DFT results

formula; symmetry; case; method; CBM depth below vacuum [eV]
TiGeO₄(010); Cmmm; 16.1 Å thick; vdW-DF-cx; 6.7
Sc₃In₂AlN₆(100); C2/m; 9.5 Å thick; GGA-PBEsol; 3.6